DFT results

## α-cristobalite SiO2(101) surface with 4.9 single silanol groups per nm², band of the O-H stretch of hydrogen-bonded OH bonded to Si (the higher in wavenumber of 2 such; one mode per cell) at the reacting site before the step Zr-O-H* + HfCl4 → Zr-O-HfCl3* + HCl (earlier: ZrCl4 binds at O-H and loses Cl as HCl, then H2O replaces the grafted group's Cl with OH, releasing HCl (three times)), A_cell = 1.6 nm²
PBEsol results
mean bond distance of the stretching bonds: 1.002 Å